DFT results

compound  space group  system  functional  remark  result
ZnVO3  Cmcm  (010) surface, 10.2 Å film  r2SCAN meta-GGA  -  net spin moment 0.20 μ_B/atom
CsRb2Ag3BiSb  R3m, no. 160  -  PBEsol+D3  -  mean atomic volume 32.6 A^3/atom
Hf2Fe2IrRhIn2  P-4m2  -  HSE06 hybrid DFT  -  mean atomic volume 15.9 A^3/atom
MnAu2Sn6  Immm  -  GGA-PBEsol  without LO-TO splitting  highest Γ-point phonon frequency 190 cm^-1